We ran DFT-r2SCAN on In6GaAs7 (R3) and found that its bulk modulus K is 59 GPa.